compound; space group; system; theory; result
(10-10) Co2RuSc3Sn3 surface; P-62m, #189; t_film = 6.4 Å; BEEF-vdW; WF 3.98 eV
Cs2STe2Zn2; C2/m, #12; -; PBEsol; CBM effective mass 0.33 m_e
Co6Mn5Si; Immm, #71; neutral silicon-on-manganese antisite defect (site 1 of 3), 24 atoms/cell; r2SCAN; "mean density of states in a window of roughly ±0.4 eV centred on EF 0.513 states/eV per atom; spin polarisation near the Fermi level 68.94 %; total magnetic moment per cell 39 μB; highest spin moment of any atom 3.272 μB"
TaWCr2; Fm-3m; (110) surface, 4.3 Å film; HSE06; theoretical band gap 0.00 eV
Ge2Sn; Pmm2, #25; neutral fluorine interstitial, 24 atoms/cell; HSE06; mean density of states in a window of roughly ±0.4 eV centred on EF 0.101 states/eV per atom
Au3MgPd3; P63/m, #176; -; PBEsol; mean density of states in a window of roughly ±0.4 eV centred on EF 0.342 states/eV per atom
Zr2GaN; R3m; (11-20) surface, 8.1 Å film; r2SCAN; "average nearest-neighbor distance ⟨dNN⟩ 2.268 Å; z_max − z_min of the slab's atomic positions 6.459 Å; shortest interatomic distance d_min 2.110 Å"
RhCu2Al3; P-3m1; (11-20) surface, 4.2 Å film; r2SCAN; surface energy σ 1.47 J m⁻²